First-principles data

Q: What does ωB97X-D3(BJ) give for the gas-phase protolysis MoO2(acac)2 + CH3OH → MoO2(CH3O)(acac) + Hacac (Hacac: acetylacetone (enol), acac: acetylacetonate)?
A: The activation entropy at 298 K and 1 bar relative to the separated reactants on the singlet surface is -174.6 J/(mol K) and the ZPE(TS) − ΣZPE(isolated reactants) for the singlet path is -4.3 kJ/mol.

Task: estimate the rev-vdW-DF2 result for the CoSi2(110) slab with one Sc atom substituted at the Si site 3.8 Å below its Co/Si-terminated surface.
Answer: Sc height above the topmost atoms of the clean surface -3.68 Å, deviation of the scandium atom from the regular lattice position 0.12 Å, closest scandium–cobalt contact distance 2.42 Å, closest scandium–silicon contact distance 2.73 Å, Bader charge on Sc 1.32 e and largest atomic displacement in the host lattice 0.24 Å

Task: estimate the LAK on r2SCAN geometries result for an O atom (bonded to 2 In and 2 Ga; 3.59 Å from the defect) at an O vacancy (charge +2; the missing O was bonded to 2 In and 2 Ga; nearest metals In at 2.1 Å, Ga at 2.2 Å, In at 2.2 Å, Ga at 2.5 Å and Ga at 3.7 Å) in a-InGaO (In:Ga = 2:1) (remark: such values missed their lab check; a learned potential made the glass).
Answer: ¹⁷O quadrupole coupling constant (C_Q) 3.96 MHz

Task: estimate the BEEF-vdW on rev-vdW-DF2 geometries result for an ordered monolayer of the sulfonic acid C8H18O3S (R-SO3H → RSO3* + ½ H2, R = octyl) on clean RuAl(110) surface (3.99 molecules/nm², 1 per cell) (remark: this kind of calculation missed its lab check; r2SCAN+rVV10's magnetism here may be an artefact; such changes were mostly too negative).
Answer: work function shift ΔΦ on coating -0.49 eV

Q: What does HSE06 give for a vacancy of Ge next to interstitial F in diamond-cubic Ge (Fd-3m) (net spin 2 μB at charge -1 and 1 μB at charge -2) (remark: the spin is unsure; a lower electronic state was found; from an extrapolated curve; such values missed their lab check)?
A: The relaxation energy in charge state -2, from the equilibrium geometry of charge state -1 is 0.18 eV and the S_HR in charge state -2, from the geometry of charge state -1 is 17.

Task: estimate the CCSD(T)//ωB97X-D3(BJ) result for the gas-phase dissociative ionization e⁻ + SiF4(NHMe2) → SiF4⁺ + HNMe2 + 2 e⁻ (remark: not checked against measurements).
Answer: minimum energy thermochemically required for the reaction at 0 K 16.08 eV

Q: What does transition-state theory with Eckart tunneling on PBE0-D3(BJ)//ωB97X-D3(BJ) give for the gas-phase protolysis SiH(N(CH3)2)3 + PH3 → CH3N(CH3)Si(N(CH3)2)(PH2)N(CH3)CH3 + H2 (remark: the same calculation in ωB97M-V missed its lab check on rates)?
A: The decadic logarithm of the reaction rate constant in cm³ per molecule per second at 100 °C in the high-pressure limit is -45.3, the decadic logarithm of the reaction rate constant in cm³ per molecule per second at 200 °C in the high-pressure limit is -38.7, the decadic logarithm of the reaction rate constant in cm³ per molecule per second at 300 °C in the high-pressure limit is -34.4 and the decadic logarithm of the reaction rate constant in cm³ per molecule per second at 400 °C in the high-pressure limit is -31.3.

Q: What does r2SCAN ΔSCF on r2SCAN+rVV10 geometries give for a C atom (bonded to 3 H and C; 0.9 Å above the adsorbate-free surface's top heavy atom) of intact adsorbed iPrOH on dried amorphous SiO2 surface with strained, exposed Si and a free OH density of 1.4 nm⁻² (adsorbed at a surface density of 0.69 × 10¹⁴ per cm²) (remark: not checked against measurements; one small patch, and a learned potential made the glass; the surface is metastable, as it has a lower form; at best metastable, as a reacted form is lower)?
A: The C 1s BE shift relative to C bonded to 3 H and C in isolated gas-phase IPA, 2-atom average is 0.59 eV, the initial-state part of the C 1s shift (relative to C bonded to 3 H and C in gaseous iPrOH, a mean over 2 such atoms) is 1.36 eV and the final-state (screening) part of the C 1s shift (relative to C bonded to 3 H and C in gaseous iPrOH, a mean over 2 such atoms) is -0.77 eV.

Q: What does r2SCAN+rVV10 give for one H2O molecule in CaMgSi2O6 (amorphous) (at rest in the lowest-energy site of one cell, centered 2.2 Å from the nearest atom of the pristine glass, shortest contact H–O 1.43 Å) (remark: a learned potential made the glass; for the intact gas, which may also react with the glass)?
A: The highest harmonic vibrational wavenumber of the guest in the rigid glass is 3670 cm⁻¹, the 2nd highest harmonic frequency of the guest (host atoms fixed) is 2450 cm⁻¹, the 3rd highest harmonic frequency from the guest-only partial Hessian is 1470 cm⁻¹, the 4th highest harmonic frequency from the guest-only partial Hessian is 1160 cm⁻¹, the 5th highest harmonic frequency from the guest-only partial Hessian is 810 cm⁻¹ and the 6th highest harmonic frequency from the guest-only partial Hessian is 660 cm⁻¹.

Task: estimate the HSE06 result for the titanium–oxygen complex (Ti_{Al}–O_{N}) in AlN (aluminum nitride) (charge -1, spin 3/2, about C1 symmetry, nucleus: Al with 4 N at 1.87 to 1.90 Å, 5.3 Å from the atom with the most spin) (remark: the isotropic part lacks core polarization).
Answer: aluminum-27 A-tensor principal value closest to zero 7.71 MHz, intermediate-magnitude principal value of the ²⁷Al hyperfine tensor 7.82 MHz and principal ²⁷Al hyperfine coupling of largest magnitude 9.30 MHz

Q: What does HSE06 give for indium-site tungsten (W_{In}) in InGaZnO4 (IGZO) (P2/m) (Ga and Zn ordered in rows, charge +2, spin 1/2, on the In site with 6 O at a mean 2.19 Å, about Ci symmetry, nucleus: In with 6 O at 2.13 to 2.30 Å, 3.34 Å from the atom with the most spin, mean of 2 alike) (remark: sensitive to the k-mesh)?
A: The NQCC of ¹¹⁵In is 156 MHz, the η_Q is 0.71, the Voronoi spin population of the atom is 0.002 electrons and the site-projected net spin of s character (PAW sphere) is 0.001 electrons.

Task: estimate the r²SCAN result for an In atom (bonded to 6 O; to 5 O without the defect; 2.80 Å from the defect) at interstitial H (charge +1; as a hydroxyl; nearest metals Zn at 2.5 Å, Zn at 2.5 Å, In at 2.7 Å, In at 2.7 Å and In at 2.8 Å) in a-InZnO (In:Zn = 5:1) (remark: such values missed their lab check, which had only other elements; a learned potential made the glass).
Answer: ¹¹⁵In quadrupolar coupling constant C_Q 178 MHz and asymmetry parameter η of the electric field gradient tensor 0.82

Task: estimate the HISS result for a vacancy on the Si site near the interface of HfO2/SiO2 on Si0.75Ge0.25(001) pseudomorphic to Si (Si0.75Ge0.25 side of interface 4 (lower (001) face, against SiO2), 7.3 Å deep, coordinated by 1 Ge + 3 Si) (remark: one site in one model; shallow levels aren't counted; a nearby site is lower; a lower state of another sort isn't counted; includes a wider rearrangement of the stack; the carrier is trapped on other atoms nearby).
Answer: stable charge state at the VBM of Si0.75Ge0.25 1 e and q(E_F = E_CBM), Si0.75Ge0.25 -2 e

Q: What does r2SCAN molecular dynamics give for one impact of a neutral 50 eV Ar atom on rearranged form of bare β-Si3N4(0001) (incident along the normal, on a line that passes 1.78 Å from N 0.8 Å below the top and 0.46 Å from Si 1.9 Å below the top, slab at 0 K, depths below the host's highest atom, negative above it) (remark: one trajectory, not a mean)?
A: The distance from the impinging particle to its closest neighbor after 26.7 fs of simulation time is 1.83 Å, the distance from the impinging particle to its closest neighbor after 40.5 fs of simulation time is 2.01 Å, the distance from the impinging particle to its closest neighbor after 87.9 fs of simulation time is 2.53 Å, the distance from the impinging particle to its closest neighbor after 126 fs of simulation time is 3.02 Å, the distance from the impinging particle to its closest neighbor after 142.7 fs of simulation time is 3.17 Å and the distance from the impinging particle to its closest neighbor after 176.4 fs of simulation time is 4.17 Å.

Q: What does RPBE//rev-vdW-DF2 give for the reaction OH* → H* + O* on Si/Ti-terminated C54-TiSi2(131) (axes a < b < c) (remark: not checked against measurements)?
A: The reaction energy with each species adsorbed separately is -0.41 eV.

Q: What does HSE06 give for a Si atom (bonded to 1 H at 1.60 Å, 2 O at 1.67 to 1.75 Å and 2 Si at 2.32 to 2.38 Å; bonded to the added H; 0.5 Å into the Si from the Si/SiO2 interface at the channel's upper face) at interstitial H (charge -1; 0.9 Å into the Si from the Si/SiO2 interface at the channel's upper face) in a stack of HfO2/SiO2 (IL)/Si(001) (remark: one small model of the interface)?
A: The IAO atomic charge of silicon in the electronic ground state is 0.91 e.

Q: What does r2SCAN ΔSCF give for an O atom (neighbours Ga at 1.89 Å (which has 4 O), In at 2.21 Å (4 O), In at 2.30 Å (6 O), In at 2.35 Å (4 O); 2.48 Å from the defect) at an O vacancy holding two H (charge 0; as two H on metals; the missing O was bonded to 1 In and 2 Ga; nearest metals Ga at 2.0 Å, In at 2.1 Å, Ga at 2.5 Å, In at 3.0 Å and Ga at 3.4 Å) in amorphous In-Ga-Zn oxide (In:Ga:Zn = 2:3:1) (remark: not checked against measurements; a learned potential made the glass)?
A: The O 1s core-level shift (CLS) from the mean O binding energy in the pristine film is 0.02 eV.

Task: estimate the rev-vdW-DF2 result for the band of the symmetric Mo-F stretch of F bonded to three Mo (2 modes per cell) at the reacting site before the step WF4* → WF3* + F* (earlier: WF6 dissociates at its bond to F, then the fragment gives F to the face) on bare Mo(110) (1.1 nm² cell) (remark: not checked against measurements).
Answer: IR band intensity per simulation cell (electric field along the surface normal) 4.7 km/mol

Task: estimate the RPBE + transition-state theory with a kT/h prefactor result for a Si3≡Si• dangling bond near the Al2O3/Si(001) interface (0.9 Å into the Si from interface 1, the upper (001) face of Si against Al2O3, total charge 0, reaction: Si-H → bare Si + H on a nearby anion) (remark: one path at one site in one model; the same calculation in HSE06 missed its lab check).
Answer: decadic logarithm of the forward rate constant in 1/s, corrected for zero-point energy, at 125 °C 6.7, decadic logarithm of the forward rate constant in 1/s, corrected for zero-point energy, at 400 °C 9.5, log10(k_reverse [s⁻¹]) at 125 °C, incl. ZPE 8.4 and log10(k_reverse [s⁻¹]) at 400 °C, incl. ZPE 10.5

Q: What does HSE06 ΔSCF on r2SCAN+rVV10 geometries give for an Al atom (bonded to C and 2 Cl, and to 2 O of the surface) of intact adsorbed AlMeCl2 on (-111)-oriented monoclinic HfO2 after surface hydroxylation (2.3 × 10¹⁴ terminal and 2.3 × 10¹⁴ bridging OH groups/cm²) (adsorbed at a surface density of 0.76 × 10¹⁴ per cm²) (remark: its lab check passed, but had no case like this; its calibration, in a metal, may not carry over; a bond of the surface opens)?
A: The Al 2p3/2 core ionization energy (relative to the vacuum level of the surface with no adsorbate, calibrated using one experimental peak) is 79.00 eV.

Q: What does r²SCAN give for a niobium interstitial (Nb_{i}) in NiSi (nickel monosilicide) (Pnma) (remark: not checked against measurements; it pushes an atom of Ni off its site)?
A: The E_sol(Nb) vs. bulk Nb is 2.48 eV.

Task: estimate the harmonic transition-state theory on rev-vdW-DF2 result for conversion of surface-bound Ir(N,N′-dimethylacetamidinato)(CO)2 into Ir(CH3NC(CH3)NCH2)(CO)2* and an adsorbed H atom on a (111) iridium surface with a coadsorbed CN layer of 6.2 per nm² (1.61 nm² cell, Me-amd: N,N'-dimethylacetamidinate) (remark: this method missed its lab check on clean surfaces' barriers; the layer rearranges into a higher form than its reference, and a lower one may exist; the search may have missed a lower arrangement of the layer).
Answer: log10 of the rate constant of the forward reaction in s⁻¹ at 200 °C 1.7, log10 of the rate constant of the forward reaction in s⁻¹ at 300 °C 3.3, log10 of the rate constant of the forward reaction in s⁻¹ at 400 °C 4.4 and log10 of the reactive sticking coefficient at 300 °C, neglecting site blocking by the layer 0.0

Task: estimate the r2SCAN+rVV10 result for the ligand transfer O* + BBr3 → O-BBr2* + Br*, which hands Br to a top Mg atom (originally bonded to 5 O) on clean MgO(100) (surface unit cell of 1.41 nm²) (remark: the ligand ends on another atom).
Answer: bromine-magnesium distance in the product between the atoms that were meant to bond 4.08 Å and r(B–O) for the newly formed bond, product 1.34 Å

Q: What does HSE06 ΔSCF on r2SCAN+rVV10 geometries give for an F atom (in F5Ta; bonded to Ta, and to Si of the surface) of reacted TaF5 (turned into ClF5Ta (with Cl from the slab, on Si)) on Si(100)-(2×1), with one Cl on each dimer atom (coverage 0.85 per nm²) (remark: its lab check passed, but had no case like this; other products may be lower)?
A: The F 1s core ionization energy (relative to the vacuum level of the surface with no adsorbate, calibrated using one experimental peak) is 692.16 eV.